Simulation summary

* monoclinic Zn7Mn2O9 (zinc manganese oxide) (No. 8): r2SCAN+U formation energy per atom -1.75 eV/atom
* LiAc3SnS7 (P63): r2SCANh V/N 25.3 Å³ per atom
* tetragonal Li6AsF3 (No. 129): DFT (r2SCAN) V/N 12.2 Å³ per atom
* orthorhombic CuCo3GaSe5 (copper cobalt gallium selenide) (No. 21): DFT (r2SCAN) V/N 21.4 Å³ per atom
* Mn2NiAuBi2 (P-4m2): DFT (r2SCAN) largest atom-resolved magnetic moment 4.24 μ_B, spontaneous magnetization 0.83 T, spin polarization ratio at the Fermi energy (absolute value) 62 %, energy advantage of parallel spin alignment over the best alternative arrangement 92.6 meV per magnetic atom
* tetragonal TbFe2Si2 (terbium iron silicide) (No. 139): DFT (PBE) D_calc 7.23 g/cm³, energy above the convex hull of competing phases -67 meV atom⁻¹, DOS(EF) 0.87 per eV per atom
* RbSiF5 (Pc): PBE0 formation energy per atom -3.29 eV/atom
* monoclinic Y2Mg4Ga2Si (yttrium magnesium gallium silicide) (No. 6): DFT (r2SCAN) total magnetic moment per atom 0.00 μB per atom
* hexagonal Hf-Ni-Al compound Hf8Ni2Al9 (No. 187): DFT (r2SCAN) D_calc 9.09 g/cm³, energy above the convex hull of competing phases 19 meV atom⁻¹, crystal binding energy relative to isolated atoms 5.39 eV/atom, DOS(EF) 0.51 per eV per atom
* tetragonal SrCeN2 (strontium cerium nitride) (No. 141): hybrid DFT (HSE06) theoretical energy band gap 1.66 eV
* rhombohedral Lu-Zr-Al compound LuZrAl2 (No. 160): DFT (r2SCAN) largest atom-resolved magnetic moment 0.28 μ_B, spontaneous magnetization 0.00 T, spin polarization ratio at the Fermi energy (absolute value) 0.0 %, energy advantage of parallel spin alignment over the best alternative arrangement -2 meV per magnetic atom
* orthorhombic KMn2Ta2N5 (potassium manganese tantalum nitride) (No. 36): a test of r2SCAN+rVV10's magnetic order (no splitting calculated) HSE06 mean altermagnetic band splitting 0.000 eV